First-principles data

DFT (PBEsol) predicts that hexagonal CrNiAs (P6̄2m) has a current-weighted MFP at 300 K of 4.8 nm and a transport spin polarization P (majority minus minority) of -35 %.

DFT (PBEsol) predicts that FeCo3 (Fm-3m) has a current-weighted MFP at 300 K of 39 nm and a transport spin polarization P (majority minus minority) of 91 %.

DFT (PBEsol) predicts that Cu3Au-type MnPt₃ has a current-weighted MFP at 300 K of 14 nm and a transport spin polarization P (majority minus minority) of 50 %.

DFT (PBEsol) gives tetragonal Mn₃B₂ (P4/mbm) a current-weighted MFP at 300 K of 3.2 nm and a transport spin polarization P (majority minus minority) of -55 %.

DFT (PBEsol) predicts that FePt2Cu (P4/mmm) has a current-weighted MFP at 300 K of 14 nm and an abs((j_↑ − j_↓)/(j_↑ + j_↓)) of 0.0 %.

DFT (PBEsol) predicts that trigonal diiron silicide (Fe₂Si) (P3̄m1) has a current-weighted MFP at 300 K of 8.3 nm and an abs((j_↑ − j_↓)/(j_↑ + j_↓)) of 0.0 %.

DFT (PBEsol) predicts that cubic titanium diberyllide (TiBe₂) (Fd3̄m) has a current-weighted MFP at 300 K of 5.0 nm and a transport spin polarization P (majority minus minority) of -10 %.

DFT (PBEsol) predicts that L12 Fe3Ga (Pm-3m) has a current-weighted MFP at 300 K of 11 nm and a transport spin polarization P (majority minus minority) of 40 %.

DFT (PBEsol) predicts that orthorhombic Co₅Ge (Cmmm) has a current-weighted MFP at 300 K of 11 nm and a transport spin polarization P (majority minus minority) of 76 %.

DFT (PBEsol) gives NiIr7 (Fm-3m) a current-weighted MFP at 300 K of 6.0 nm and a transport spin polarization P (majority minus minority) of -1 %.

DFT (PBEsol) gives Ni4Pt3 (Immm) a current-weighted MFP at 300 K of 32 nm and a transport spin polarization P (majority minus minority) of 66 %.

DFT (PBEsol) gives Cu₂MnAl Heusler alloy a current-weighted MFP at 300 K of 16 nm and a transport spin polarization P (majority minus minority) of 58 %.